compound	symmetry	system	functional	remark	result
Ir4Pd2ZnCuB4	P1, #1	-	rSCAN	doubtful: it includes the strain energy of another functional's geometry	ΔH_mix relative to Ir2PdCuB2 (Cc) and Ir2PdZnB2 (Cc) -2.871 meV/atom
ordered InP0.4As0.4Sb0.2	I-4m2, #119	-	DFT (PBE)	doubtful: the gap is so narrow that the bands may be crossed or inverted	calculated min. direct gap 0.081 eV
La2ScInO6	P21/c	-	DFT (PBE)	-	effective mass of electrons 0.58 m0
HgGeNAs	P3m1, #156	-	TPSS	doubtful: it includes the strain energy of another functional's geometry	heat of formation 0.45 eV/atom
ordered InP0.5Sb0.5	R3m, #160	-	RPBE	-	electronic density of states near the Fermi level (within about 0.4 eV) 0.046 states/eV per atom
BiSbTe3	R3m, #160	neutral Sb-site vacancy, 35-atom supercell, elemental reference states	PBE+D3(BJ)	-	formation energy E_f 1.88 eV
ordered Al0.5Ga0.5P	P-4m2, #115	-	PBE+D3(BJ)	-	mean atomic volume 20.3 Å³/atom
LuTaS2Se2	Pm, #6	two-dimensional crystal, 2 ML	r²SCAN+rVV10	-	cleavage energy Ecl 0.33 J m⁻²
AlCl3	C2/m	sheet, 2 layers	PBE+D3(BJ)	-	mean nearest-neighbor separation 2.330 Å; thickness between the outermost atoms 8.568 Å; average interlayer distance d 5.898 Å
ordered Mg0.25Cd0.25Zn0.5O	Amm2, #38	-	revPBE	-	calculated min. direct gap 0.821 eV
HfZrO4	P21	(100) surface, 5.0 Å film	HSE06@PBE	-	ionization energy 8.40 eV
NbWS3Se	P3m1, #156	neutral W-site vacancy, 24-atom supercell, elemental reference states	DFT-LDA	doubtful: it includes the strain energy of another functional's geometry	formation energy E_f 5.40 eV